When TiTc₂Al (Fm3̄m) is calculated with PET-OMAD, quasi-harmonic to first order (on a structure that the potential relaxed and DFT didn't), the direction-averaged linear CTE at room temperature (MLIP) is 7.4 ppm/K, the MLIP-predicted mean CLTE, 300 K to 1000 K is 8.0 ppm/K, the MLIP-predicted mode-averaged Gruneisen parameter at room temperature is 1.65, the axial thermal expansivity along a at room temperature using a machine-learned force field is 7.4 ppm/K, the MLIP-predicted axial thermal expansion coefficient αb at room temperature is 7.4 ppm/K and the linear thermal expansion coefficient αc at room temperature calculated with a machine learning interatomic potential is 7.4 ppm/K.